Calculated properties

HfBeB (P6_3/mmc, hexagonal) | r2SCAN | crystallographic density Dx 9.78 g/cm^3 | energy above the lowest-energy combination of other phases 15 meV per atom | cohesive energy 6.10 eV per atom | DOS at the Fermi level 0.32 per eV per atom
aluminum telluride (Cc, monoclinic) | r2SCAN | crystallographic density Dx 4.45 g/cm^3 | energy above the lowest-energy combination of other phases 11 meV per atom | cohesive energy 3.35 eV per atom [lab value: Al2Te3 (disordered-vacancy wurtzite type, P63mc): density 4.54 g/cm³; Al2Te3 (phase not stated): cohesive energy 3.36 eV per atom (heats of formation)]
SrPtIn4 (Cmcm, orthorhombic) | r²SCAN+rVV10 | crystallographic density Dx 8.50 g/cm^3 | energy above the lowest-energy combination of other phases -9 meV per atom | cohesive energy 3.72 eV per atom | DOS at the Fermi level 0.32 per eV per atom
Ca4IrO6 (R-3c, rhombohedral) | r²SCAN+rVV10 | crystallographic density Dx 5.38 g/cm^3 | energy above the lowest-energy combination of other phases 28 meV per atom | cohesive energy 5.70 eV per atom
ZrNb2Te6 (P-31m, trigonal) | rev-vdW-DF2 | crystallographic density Dx 7.05 g/cm^3 | energy above the lowest-energy combination of other phases 45 meV per atom | DOS at the Fermi level 0.66 per eV per atom
CrCu48Sn15 (Fmm2, orthorhombic) | r2SCAN | crystallographic density Dx 9.08 g/cm^3 | energy above the lowest-energy combination of other phases 39 meV per atom | cohesive energy 3.70 eV per atom | DOS at the Fermi level 0.27 per eV per atom
TiPtZn2 (Fm-3m, cubic), no spin | r2SCAN | crystallographic density Dx 10.86 g/cm^3 | cohesive energy 3.85 eV per atom | DOS at the Fermi level 0.561 per eV per atom
CaAl5 (P6/mmm) | r²SCAN+rVV10 | crystallographic density Dx 2.47 g/cm^3 | energy above the lowest-energy combination of other phases 46 meV per atom | cohesive energy 3.63 eV per atom | DOS at the Fermi level 0.36 per eV per atom
K2Ba8O8(O2) (P1, triclinic) | r²SCAN+rVV10 | crystallographic density Dx 5.26 g/cm^3 | energy above the lowest-energy combination of other phases 80 meV per atom | cohesive energy 4.84 eV per atom
Au2RhIn (P4mm) | r2SCAN | crystallographic density Dx 14.70 g/cm^3 | energy above the lowest-energy combination of other phases 106 meV per atom | cohesive energy 3.82 eV per atom | DOS at the Fermi level 0.35 per eV per atom
Ca3Pt2Cu (Pnma, orthorhombic) | r2SCAN | crystallographic density Dx 6.93 g/cm^3 | energy above the lowest-energy combination of other phases 30 meV per atom | cohesive energy 4.32 eV per atom | DOS at the Fermi level 0.40 per eV per atom
ordered Mg0.25Cd0.75S (P-43m, cubic) | r2SCAN | crystallographic density Dx 4.11 g/cm^3 | energy above the lowest-energy combination of other phases 11 meV per atom
Y5TeSe4 (C2/m) | r2SCAN | crystallographic density Dx 5.91 g/cm^3 | energy above the lowest-energy combination of other phases 34 meV per atom | cohesive energy 5.20 eV per atom | DOS at the Fermi level 0.49 per eV per atom
Ca4ZnO5 (I4, tetragonal) | r2SCAN | crystallographic density Dx 3.91 g/cm^3 | energy above the lowest-energy combination of other phases 60 meV per atom | cohesive energy 5.24 eV per atom
Ti3NbN2 (Cmcm) | r2SCAN | crystallographic density Dx 5.80 g/cm^3 | energy above the lowest-energy combination of other phases 61 meV per atom | cohesive energy 6.35 eV per atom | DOS at the Fermi level 0.42 per eV per atom
Rb2NaPoO3(OH)3 (R3, rhombohedral), no spin | r2SCAN | crystallographic density Dx 4.56 g/cm^3 | cohesive energy 3.44 eV per atom
Ti6Ga2O (C2/m, monoclinic), no spin | r2SCAN | crystallographic density Dx 5.57 g/cm^3 | cohesive energy 5.04 eV per atom | DOS at the Fermi level 0.706 per eV per atom
Hf3PN (Cmcm, orthorhombic) | r2SCAN | crystallographic density Dx 12.56 g/cm^3 | energy above the lowest-energy combination of other phases -33 meV per atom | cohesive energy 6.92 eV per atom | DOS at the Fermi level 0.26 per eV per atom
YAg8Al7O16 (P-3m1, trigonal) | r²SCANh | crystallographic density Dx 6.25 g/cm^3 | energy above the lowest-energy combination of other phases 78 meV per atom
Ba24CrHf5O36 (P-1, triclinic) | r2SCAN | crystallographic density Dx 6.69 g/cm^3 | energy above the lowest-energy combination of other phases 65 meV per atom | cohesive energy 5.87 eV per atom
Ta4Co5 (I4/mmm) | r2SCAN | crystallographic density Dx 13.62 g/cm^3 | energy above the lowest-energy combination of other phases 127 meV per atom | cohesive energy 6.22 eV per atom | DOS at the Fermi level 0.44 per eV per atom
TiW7 (P4/mmm) | r2SCAN | crystallographic density Dx 17.50 g/cm^3 | energy above the lowest-energy combination of other phases 0 meV per atom | cohesive energy 7.62 eV per atom | DOS at the Fermi level 0.35 per eV per atom
ordered In1.5Al0.5O3 (R-3, rhombohedral) | r2SCAN | crystallographic density Dx 6.56 g/cm^3 | energy above the lowest-energy combination of other phases 25 meV per atom | cohesive energy 4.97 eV per atom
Ag2SiTeS2 (Imm2, orthorhombic) | r²SCAN+rVV10 | crystallographic density Dx 5.02 g/cm^3 | energy above the lowest-energy combination of other phases 109 meV per atom | cohesive energy 3.61 eV per atom
Sm8RhPd7Sb16 (I-4m2, tetragonal) | PBEsol | crystallographic density Dx 8.95 g/cm^3 | energy above the lowest-energy combination of other phases 24 meV per atom | DOS at the Fermi level 0.65 per eV per atom
Eu3HgO (Pm-3m, cubic) | r²SCAN+rVV10 | crystallographic density Dx 9.12 g/cm^3 | energy above the lowest-energy combination of other phases 11 meV per atom | cohesive energy 3.66 eV per atom | DOS at the Fermi level 1.26 per eV per atom
CaCd15O16 (Im-3m, cubic) | HSE06 | crystallographic density Dx 7.87 g/cm^3 | energy above the lowest-energy combination of other phases 0 meV per atom
La2Ni2I (C2/m, monoclinic), no spin | r²SCAN+rVV10 | crystallographic density Dx 6.71 g/cm^3 | cohesive energy 4.72 eV per atom | DOS at the Fermi level 0.576 per eV per atom
Nd3BiTe2 (Cmmm, orthorhombic) | r²SCAN+rVV10 | crystallographic density Dx 7.66 g/cm^3 | energy above the lowest-energy combination of other phases 0 meV per atom | DOS at the Fermi level 0.49 per eV per atom
Ba7ScW8O32 (P1, triclinic) | PBEsol | crystallographic density Dx 6.58 g/cm^3 | energy above the lowest-energy combination of other phases 61 meV per atom
Nb7VSi8O32 (Cm, monoclinic) | r2SCAN | crystallographic density Dx 4.73 g/cm^3 | energy above the lowest-energy combination of other phases 103 meV per atom | cohesive energy 6.51 eV per atom
Pd4SiSb (Pnma, orthorhombic) | r2SCAN | crystallographic density Dx 9.90 g/cm^3 | energy above the lowest-energy combination of other phases 44 meV per atom | cohesive energy 4.46 eV per atom | DOS at the Fermi level 0.36 per eV per atom